Q: What does r2SCAN give for MnRhPtIn [I-4m2]?
A: The N(EF) including spin-orbit coupling is 0.17 per eV per atom.

Q: What does r2SCAN give for ScIrGa2 [P21/m]?
A: The N(EF) including spin-orbit coupling is 0.54 per eV per atom.

Task: estimate the r2SCAN result for ZrNi9Sn2 [P4/mmm].
Answer: N(EF) including spin-orbit coupling 0.32 per eV per atom

Q: What does r2SCAN give for PtRh2Ru [R-3m, No. 166]?
A: The N(EF) including spin-orbit coupling is 0.94 per eV per atom and the cohesive energy with SOC is 5.46 eV per atom.

Task: estimate the r2SCAN result for Au2Cu9Pt [P4/mmm, No. 123].
Answer: N(EF) including spin-orbit coupling 0.22 per eV per atom

Q: What does r2SCAN give for Ti6AuSb [Pm-3]?
A: The N(EF) including spin-orbit coupling is 0.71 per eV per atom.

Task: estimate the r2SCAN result for AuMn2NNi [P4/mmm, No. 123].
Answer: N(EF) including spin-orbit coupling 0.40 per eV per atom

Task: estimate the r2SCAN result for YAu2Zn2 [I4/mmm].
Answer: N(EF) including spin-orbit coupling 0.43 per eV per atom